{"formula": "LiSc2BiO6 (lithium scandium bismuth oxide)", "sg": "R3, rhombohedral", "xc": "PET-OMAD-S (machine-learned potential)", "mean atomic volume [Å3/atom]": 12}